Simulation summary

| formula | system | theory | remark | quadrupole coupling C_Q of ¹⁷O [MHz] | field-gradient asymmetry η |
|---|---|---|---|---|---|
| underdense amorphous InGaZnO4 of density 5.24 g/cm³ | O atom (bonded to 2 In and 1 Ga; 2.99 Å from the defect) at an O vacancy holding one H (charge +1; as H on metal; the missing O was bonded to 1 Ga and 2 Zn; nearest metals Ga at 1.6 Å, Zn at 2.0 Å, Zn at 2.1 Å, Zn at 3.4 Å and Ga at 3.6 Å) | r2SCAN meta-GGA | such values missed their lab check; a learned potential made the glass | 4.90 | 0.47 |